Task: estimate the r²SCAN result for MgAg9Zn2 intermetallic (P4/mmm).
Answer: states at the Fermi level per eV per atom of its element (Ag 4d) 0.042 and states at the Fermi level per eV per atom of its element (Zn 3d) 0.004

Q: What does r²SCAN give for W2FeIr9 intermetallic (P4/mmm)?
A: The states at the Fermi level per eV per atom of its element (W 5d) is 0.22, the states at the Fermi level per eV per atom of its element (Fe 3d) is 0.26 and the states at the Fermi level per eV per atom of its element (Ir 5d) is 0.34.

Task: estimate the r²SCAN result for CaFe4Sn6 intermetallic (Fmm2).
Answer: states at the Fermi level per eV per atom of its element (Ca 3d) 0.26, states at the Fermi level per eV per atom of its element (Fe 3d) 0.74, states at the Fermi level per eV per atom of its element (Sn 5s) 0.051 and states at the Fermi level per eV per atom of its element (Sn 5p) 0.30

Q: What does r²SCAN give for Zr5Sn3S (zirconium tin sulfide) (P63/mcm)?
A: The states at the Fermi level per eV per atom of its element (Zr 4d) is 0.64, the states at the Fermi level per eV per atom of its element (Sn 5s) is 0.003, the states at the Fermi level per eV per atom of its element (Sn 5p) is 0.066 and the states at the Fermi level per eV per atom of its element (S 3p) is 0.057.

Q: What does r²SCAN give for Pd12Au3Ga intermetallic (P4/mmm)?
A: The states at the Fermi level per eV per atom of its element (Pd 4d) is 1.18, the states at the Fermi level per eV per atom of its element (Au 5d) is 0.16, the states at the Fermi level per eV per atom of its element (Ga 4s) is 0.12 and the states at the Fermi level per eV per atom of its element (Ga 4p) is 0.18.

Q: What does r²SCAN give for La6Ni3Sn14 (Pmm2)?
A: The states at the Fermi level per eV per atom of its element (La 5d) is 0.41, the states at the Fermi level per eV per atom of its element (La 4f) is 0.096, the states at the Fermi level per eV per atom of its element (Ni 3d) is 0.37, the states at the Fermi level per eV per atom of its element (Sn 5s) is 0.048 and the states at the Fermi level per eV per atom of its element (Sn 5p) is 0.26.

Q: What does r²SCAN give for Pd2ZrGe (palladium zirconium germanide) (Cmcm)?
A: The states at the Fermi level per eV per atom of its element (Pd 4d) is 0.34, the states at the Fermi level per eV per atom of its element (Zr 4d) is 1.00, the states at the Fermi level per eV per atom of its element (Ge 4s) is 0.018 and the states at the Fermi level per eV per atom of its element (Ge 4p) is 0.52.

Q: What does r2SCAN+rVV10 give for Ba3Ag2Bi4 (C2/m)?
A: The states at the Fermi level per eV per atom of its element (Ba 5d) is 0.046, the states at the Fermi level per eV per atom of its element (Ag 4d) is 0.020, the states at the Fermi level per eV per atom of its element (Bi 6s) is 0.005 and the states at the Fermi level per eV per atom of its element (Bi 6p) is 0.13.

Q: What does r²SCAN give for V2Pd8Ag intermetallic (C2/m)?
A: The states at the Fermi level per eV per atom of its element (V 3d) is 1.71, the states at the Fermi level per eV per atom of its element (Pd 4d) is 0.44 and the states at the Fermi level per eV per atom of its element (Ag 4d) is 0.10.

Task: estimate the r²SCAN result for ScZr2Sn intermetallic (Cmcm).
Answer: states at the Fermi level per eV per atom of its element (Sc 3d) 0.39, states at the Fermi level per eV per atom of its element (Zr 4d) 0.53, states at the Fermi level per eV per atom of its element (Sn 5s) 0.008 and states at the Fermi level per eV per atom of its element (Sn 5p) 0.099

Q: What does r²SCAN give for MgPt intermetallic (P4/mmm)?
A: The states at the Fermi level per eV per atom of its element (Pt 5d) is 0.10.

Task: estimate the r²SCAN result for Cu5Ge (copper germanide) (R32).
Answer: states at the Fermi level per eV per atom of its element (Cu 3d) 0.098, states at the Fermi level per eV per atom of its element (Ge 4s) 0.093 and states at the Fermi level per eV per atom of its element (Ge 4p) 0.35